First-principles data

Ni2ZrTe4 (P-3m1) | r2SCAN+rVV10 | formation energy -0.4 eV/atom
FeCoSr$_2$O$_6$ (P4/mmm, tetragonal) | r2SCAN+U | formation energy -2.0 eV/atom